DFT results

r2SCAN + SOC gives positive charge carriers (holes) in scheelite-type LaAsO4 (remark: The holes are so heavy that they may hop rather than move in bands, which the calculation assumes) a Seebeck coefficient α for a doping density of 1e+18/cm³ at 900 K of 914 μV K⁻¹, a Seebeck coefficient α for a doping density of 1e+19/cm³ at 900 K of 715 μV K⁻¹, a Seebeck coefficient α for a doping density of 1e+20/cm³ at 900 K of 517 μV K⁻¹ and a Seebeck coefficient α for a doping density of 1e+21/cm³ at 900 K of 318 μV K⁻¹.
r2SCAN + SOC predicts that electron carriers in SrGeF6 [R-3, No. 148] has a Seebeck coefficient α for a doping density of 1e+18/cm³ at 900 K of -578 μV K⁻¹, a Seebeck coefficient α for a doping density of 1e+19/cm³ at 900 K of -381 μV K⁻¹, a Seebeck coefficient α for a doping density of 1e+20/cm³ at 900 K of -193 μV K⁻¹ and a Seebeck coefficient α for a doping density of 1e+21/cm³ at 900 K of -58 μV K⁻¹.
r2SCAN + SOC gives electron carriers in ThZr2F12 [C2/m, No. 12] a Seebeck coefficient α for a doping density of 1e+18/cm³ at 900 K of -740 μV K⁻¹, a Seebeck coefficient α for a doping density of 1e+19/cm³ at 900 K of -542 μV K⁻¹, a Seebeck coefficient α for a doping density of 1e+20/cm³ at 900 K of -343 μV K⁻¹ and a Seebeck coefficient α for a doping density of 1e+21/cm³ at 900 K of -146 μV K⁻¹.
HSE06 + SOC gives electron carriers in Mg4ZrN4 [P-1, No. 2] a Seebeck coefficient α for a doping density of 1e+18/cm³ at 900 K of -511 μV K⁻¹, a Seebeck coefficient α for a doping density of 1e+19/cm³ at 900 K of -315 μV K⁻¹ and a Seebeck coefficient α for a doping density of 1e+20/cm³ at 900 K of -139 μV K⁻¹.